Crystal & Case & Method & Remark & ⟨ICOHP⟩ of intact O–Hf back bonds, before modification, surface O sites taking up 1 added H [eV] & Mean ICOHP of the intact O–Hf back bonds after modification, for surface O bonded to 1 added H [eV] \\
\hline
hydroxylated monoclinic HfO2(-111), with 2.3 terminal OH and 2.3 bridging OH per nm², after adsorbing 3.1 HCl per nm² & 1.31 nm² cell & r²SCAN+rVV10 & a rebuilt layer, which a real surface needn't reach; from a provisional projection & -4.42 & -4.24 \\